DFT results

PBEsol predicts that cubic WNi2Al [Fm-3m] (in the WRu2Al lattice) has an average nearest-neighbor distance of 2.630 angstrom and a mean distance between the nickel site and the 8 closest atoms of 2.630 angstrom.
PBEsol gives Fe3PtPd4 [P4/mmm] (on the lattice of Fe3PtNi4) an average nearest-neighbor distance of 2.504 angstrom and a mean distance between the palladium site and the 12 closest atoms of 2.527 angstrom.
PBE predicts that hexagonal ZrMoCS [P-6m2] (in the TiMoCS lattice) has an average nearest-neighbor distance of 2.244 angstrom and a mean distance between the zirconium site and the 3 closest atoms of 2.227 angstrom.
PBE gives a sheet of GeGaSbTe4 (both in-plane lattice constants changed by +2.4%) an average nearest-neighbor distance of 2.942 angstrom, a vertical height h between the lowest and highest atoms of 10.29 angstrom, a d_min(Ga–first shell) of 2.801 angstrom and a first-shell Ga bond distance (max.) of 3.149 angstrom.
PBE gives a sheet of WS2 (uniaxial strain ε_xx = +4.5%, x ∥ shortest lattice vector) an average nearest-neighbor distance of 2.406 angstrom, a vertical height h between the lowest and highest atoms of 3.104 angstrom, a d_min(S–first shell) of 2.406 angstrom, a first-shell S bond distance (max.) of 2.445 angstrom and an in-plane transverse strain of -1.050 %.
PBE predicts that trigonal Li2PbMgP2O8 [P-3] (+1.6% [11-20] uniaxial strain, lateral dimensions fixed) has an average nearest-neighbor distance of 1.746 angstrom, a d_min(Mg–first shell) of 2.117 angstrom and a first-shell Mg bond distance (max.) of 2.145 angstrom.
PBEsol gives cubic Cd4Te3Se [P-43m] (in the Hg4Te3Se lattice) an average nearest-neighbor distance of 2.735 angstrom and a mean distance between the cadmium site and the 4 closest atoms of 2.784 angstrom.
PBE predicts that cubic CsI [Pm-3m] (in the CsBr lattice) has an average nearest-neighbor distance of 3.804 angstrom and a mean distance between the iodine site and the 8 closest atoms of 3.804 angstrom.
PBEsol gives orthorhombic Ni3Fe [Pmmn] (strained +4.5% in shear between [100] and [001]) an average nearest-neighbor distance of 2.412 angstrom, a d_min(Fe–first shell) of 2.410 angstrom and a first-shell Fe bond distance (max.) of 2.528 angstrom.
PBE gives cubic Ba2SnPbO6 [Fm-3m] (ε_biax = +2% in the (001) plane, all other strains zero) an average nearest-neighbor distance of 2.299 angstrom, a d_min(Ba–first shell) of 3.046 angstrom and a first-shell Ba bond distance (max.) of 3.075 angstrom.
PBEsol gives tetragonal RuCoPt2Si8 [P4mm] (in the RuCoNi2Si8 lattice) an average nearest-neighbor distance of 2.312 angstrom and a mean distance between the platinum site and the 8 closest atoms of 2.396 angstrom.
PBE+D3(BJ) gives trigonal Mo2S2SeTe [P3m1] (+2% [11-20] uniaxial strain, lateral dimensions fixed) an average nearest-neighbor distance of 2.498 angstrom, a d_min(S–first shell) of 2.424 angstrom and a first-shell S bond distance (max.) of 2.441 angstrom.
PBE gives hexagonal MgCd2S3 [P6_3mc] (ε_biax = +2% in the (10-10) plane, all other strains zero) an average nearest-neighbor distance of 2.547 angstrom, a d_min(S–first shell) of 2.506 angstrom and a first-shell S bond distance (max.) of 2.610 angstrom.
PBE gives rhombohedral CoNiC2O6 [R-3] (ε_biax = +1.6% in the (10-10) plane, all other strains zero) an average nearest-neighbor distance of 1.464 angstrom, a d_min(Ni–first shell) of 2.104 angstrom and a first-shell Ni bond distance (max.) of 2.135 angstrom.
PBEsol predicts that orthorhombic TaNbCN [Pmm2] (ε_biax = +2.4% in the (010) plane, all other strains zero) has an average nearest-neighbor distance of 2.255 angstrom, a d_min(N–first shell) of 2.258 angstrom and a first-shell N bond distance (max.) of 2.325 angstrom.
PBE gives tetragonal EuZn2Ge2 [I4/mmm] (in the EuNi2Ge2 lattice) an average nearest-neighbor distance of 2.563 angstrom and a mean distance between the zinc site and the 4 closest atoms of 2.457 angstrom.